* a-In-Zn-O (cation ratio In:Zn = 2:1), O atom (bonded to 4 In at 2.13 to 2.38 Å), defect-free, quenched sample 2: r²SCAN with semicore states (remark: such values missed their lab check; a learned potential made the glass) oxygen-17 quadrupolar coupling C_Q 1.81 MHz
* amorphous InGaZnO4, O atom (bonded to 1 In, 1 Ga and 1 Zn; 3.26 Å from the defect) at an O vacancy (charge +2; the missing O was bonded to 2 In, 1 Ga and 1 Zn; nearest metals Ga at 2.1 Å, In at 2.4 Å, Zn at 2.6 Å, In at 2.8 Å and Zn at 3.2 Å): HSE06 on r²SCAN geometries (remark: such values missed their lab check; a learned potential made the glass; includes a lasting rearrangement of the glass) oxygen-17 quadrupolar coupling C_Q 5.71 MHz
* amorphous indium gallium zinc oxide with an atomic ratio of In:Ga:Zn = 2:1:1, O atom (neighbours In at 2.09 Å (which has 5 O), In at 2.11 Å (5 O), In at 2.19 Å (6 O); H at 2.28 Å; 2.28 Å from the defect) at an O vacancy holding two H (charge 0; as two H on metals; the missing O was bonded to 1 In, 1 Ga and 1 Zn; nearest metals Zn at 1.5 Å, Ga at 2.0 Å, In at 2.2 Å, Ga at 2.8 Å and Zn at 3.7 Å): HSE06 on r²SCAN geometries (remark: such values missed their lab check; a learned potential made the glass; the sign means little, as η is near 1) oxygen-17 quadrupolar coupling C_Q 2.83 MHz, EFG asymmetry parameter η 0.94
* amorphous In-Zn oxide (In:Zn = 1:3), O atom (bonded to 1 In and 3 Zn at 1.89 to 2.21 Å), defect-free, quenched sample 2: r²SCAN (remark: such values missed their lab check; a learned potential made the glass) oxygen-17 quadrupolar coupling C_Q 3.39 MHz, EFG asymmetry parameter η 0.75
* amorphous In2O3, O atom (bonded to 3 In at 2.08 to 2.21 Å), defect-free, quenched sample 2: HSE06 on r²SCAN geometries (remark: such values missed their lab check; a learned potential made the glass) oxygen-17 quadrupolar coupling C_Q 6.00 MHz
* amorphous In-Ga-Zn oxide (In:Ga:Zn = 3:1:2), O atom (bonded to 3 In and 1 Zn at 2.10 to 2.49 Å), defect-free, quenched sample 3: r²SCAN with semicore states (remark: such values missed their lab check; a learned potential made the glass) oxygen-17 quadrupolar coupling C_Q 3.80 MHz
* amorphous Ga2O3, O atom (bonded to 3 Ga; 2.20 Å from the defect) at an O vacancy holding two H (charge +2; as one H on metal and a hydroxyl; the missing O was bonded to 4 Ga; nearest metals Ga at 1.8 Å, Ga at 2.1 Å, Ga at 2.2 Å, Ga at 2.4 Å and Ga at 3.3 Å): LAK on r²SCAN geometries (remark: such values missed their lab check; a learned potential made the glass) oxygen-17 quadrupolar coupling C_Q 4.70 MHz
* a-In-Ga-O (cation ratio In:Ga = 1:2), O atom (bonded to 3 Ga; 3.86 Å from the defect) (the higher in coupling of 2 such) at interstitial H (charge -1; as H on metal; nearest metals Ga at 1.5 Å, In at 3.0 Å, In at 3.0 Å, Ga at 3.1 Å and Ga at 3.2 Å): LAK on r²SCAN geometries (remark: such values missed their lab check; a learned potential made the glass; usually not the lowest form at this charge) oxygen-17 quadrupolar coupling C_Q 3.88 MHz
* a-Ga-Zn-O (cation ratio Ga:Zn = 2:1), O atom (bonded to 3 Ga at 1.87 to 1.93 Å) (the higher in coupling of 2 such), defect-free, quenched sample 1: HSE06 on r²SCAN geometries (remark: such values missed their lab check; a learned potential made the glass) oxygen-17 quadrupolar coupling C_Q 5.88 MHz
* amorphous In-Ga-Zn oxide (In:Ga:Zn = 5:1:6), O atom (bonded to 2 In and 1 Zn at 1.95 to 2.18 Å), defect-free, quenched sample 1: r²SCAN (remark: such values missed their lab check; a learned potential made the glass) oxygen-17 quadrupolar coupling C_Q 5.33 MHz, EFG asymmetry parameter η 0.78
* amorphous indium gallium zinc oxide with an atomic ratio of In:Ga:Zn = 1:3:2, O atom (bonded to 1 In and 3 Zn; 2.82 Å from the defect) at interstitial H (charge -1; as a hydroxyl; nearest metals Ga at 2.4 Å, Zn at 2.6 Å, In at 2.9 Å, Zn at 3.0 Å and Zn at 3.0 Å): LAK on r²SCAN geometries (remark: such values missed their lab check; a learned potential made the glass; metals trap two of the electrons, and in HSE06 such forms are almost never as stable as charge +1; includes a lasting rearrangement of the glass) oxygen-17 quadrupolar coupling C_Q 1.54 MHz
* amorphous indium gallium zinc oxide with an atomic ratio of In:Ga:Zn = 5:1:3, O atom (bonded to 2 In, 1 Ga and 1 Zn; 2.80 Å from the defect) at an O vacancy (charge 0; the missing O was bonded to 2 In and 1 Zn; nearest metals In at 1.4 Å, In at 2.1 Å, Zn at 2.2 Å, In at 3.2 Å and Zn at 3.3 Å): LAK on r²SCAN geometries (remark: such values missed their lab check; a learned potential made the glass) oxygen-17 quadrupolar coupling C_Q -1.72 MHz
* amorphous In-Ga-Zn oxide (In:Ga:Zn = 1:1:4), O atom (bonded to 4 Zn at 1.87 to 2.14 Å), defect-free, quenched sample 1: HSE06 on r²SCAN geometries (remark: such values missed their lab check; a learned potential made the glass; the sign means little, as η is near 1) oxygen-17 quadrupolar coupling C_Q -3.34 MHz
* amorphous indium gallium zinc oxide with an atomic ratio of In:Ga:Zn = 3:1:1, O atom (bonded to 2 In and 1 Ga; 2.52 Å from the defect) at an O vacancy holding one H (charge -1; as H on metal; the missing O was bonded to 2 In and 1 Zn; nearest metals Ga at 1.1 Å, Zn at 1.8 Å, Zn at 2.0 Å, In at 3.3 Å and Zn at 3.4 Å): LAK on r²SCAN geometries (remark: such values missed their lab check; a learned potential made the glass; it may ionize in a larger cell; metals trap two of the electrons, and in HSE06 such forms are almost never as stable as charge +1) oxygen-17 quadrupolar coupling C_Q 4.94 MHz
* amorphous indium gallium zinc oxide with an atomic ratio of In:Ga:Zn = 2:2:1, O atom (bonded to 2 In, 1 Ga and 1 Zn; 3.09 Å from the defect) at interstitial H (charge +1; as a hydroxyl; nearest metals In at 2.3 Å, In at 2.6 Å, In at 2.7 Å, In at 2.7 Å and Ga at 3.0 Å): r²SCAN (remark: such values missed their lab check; a learned potential made the glass; includes a lasting rearrangement of the glass) oxygen-17 quadrupolar coupling C_Q 1.49 MHz, EFG asymmetry parameter η 0.56
* a-Ga-Zn-O (cation ratio Ga:Zn = 1:2), O atom (bonded to 1 Ga and 3 Zn; 3.27 Å from the defect) at an O vacancy (charge 0; the missing O was bonded to 4 Zn; nearest metals Zn at 1.5 Å, Zn at 1.5 Å, Zn at 1.8 Å, Ga at 2.9 Å and Zn at 3.0 Å): LAK on r²SCAN geometries (remark: such values missed their lab check; a learned potential made the glass; the sign means little, as η is near 1) oxygen-17 quadrupolar coupling C_Q 3.10 MHz
* amorphous In-Ga-Zn oxide (In:Ga:Zn = 3:2:1), O atom (bonded to 2 Ga and 1 Zn; 3.99 Å from the defect) at an O vacancy (charge 0; the missing O was bonded to 2 In and 2 Ga; nearest metals In at 1.9 Å, Ga at 2.2 Å, In at 2.3 Å, Ga at 2.4 Å and In at 2.9 Å): r²SCAN (remark: such values missed their lab check; a learned potential made the glass; the sign means little, as η is near 1) oxygen-17 quadrupolar coupling C_Q -4.07 MHz, EFG asymmetry parameter η 0.90
* amorphous indium gallium zinc oxide with an atomic ratio of In:Ga:Zn = 4:2:3, O atom (bonded to 3 In and 1 Ga; 3.95 Å from the defect) at interstitial H (charge -1; as a hydroxyl; nearest metals Zn at 2.6 Å, In at 2.6 Å, In at 2.7 Å, Ga at 2.8 Å and Ga at 3.1 Å): HSE06 on r²SCAN geometries (remark: such values missed their lab check; a learned potential made the glass; it may ionize in a larger cell; metals trap two of the electrons, and in HSE06 such forms are almost never as stable as charge +1) oxygen-17 quadrupolar coupling C_Q 3.31 MHz
* amorphous In-Ga-Zn oxide (In:Ga:Zn = 1:2:1), O atom (bonded to 1 In and 2 Ga; 2.78 Å from the defect) at interstitial H (charge +1; as a hydroxyl; nearest metals Zn at 2.3 Å, Ga at 2.5 Å, In at 2.7 Å, Zn at 2.8 Å and Ga at 3.0 Å): HSE06 on r²SCAN geometries (remark: such values missed their lab check; a learned potential made the glass; includes a lasting rearrangement of the glass) oxygen-17 quadrupolar coupling C_Q 4.95 MHz
* amorphous indium gallium zinc oxide with an atomic ratio of In:Ga:Zn = 2:1:2, O atom (bonded to 2 In and 2 Ga; 2.72 Å from the defect) at an O vacancy holding one H (charge -1; as H on metal; the missing O was bonded to 1 In, 1 Ga and 2 Zn; nearest metals Ga at 1.5 Å, In at 1.9 Å, Zn at 2.2 Å, In at 3.0 Å and In at 3.6 Å): r²SCAN (remark: such values missed their lab check; a learned potential made the glass; metals trap two of the electrons, and in HSE06 such forms are almost never as stable as charge +1) oxygen-17 quadrupolar coupling C_Q -2.72 MHz, EFG asymmetry parameter η 0.85
* amorphous indium gallium zinc oxide with an atomic ratio of In:Ga:Zn = 10:1:1, O atom (bonded to 3 In and 1 Zn at 2.01 to 2.43 Å), defect-free, quenched sample 4: LAK on r²SCAN geometries (remark: such values missed their lab check; a learned potential made the glass) oxygen-17 quadrupolar coupling C_Q 1.75 MHz
* a-In-Zn-O (cation ratio In:Zn = 1:5), O atom (bonded to 1 In and 2 Zn; to 1 In and 3 Zn without the defect; 3.49 Å from the defect) at an O vacancy (charge 0; the missing O was bonded to 1 In and 4 Zn; nearest metals Zn at 1.7 Å, Zn at 1.7 Å, In at 2.3 Å, Zn at 2.3 Å and Zn at 2.4 Å): LAK on r²SCAN geometries (remark: such values missed their lab check; a learned potential made the glass; it may ionize in a larger cell; the sign means little, as η is near 1) oxygen-17 quadrupolar coupling C_Q 3.53 MHz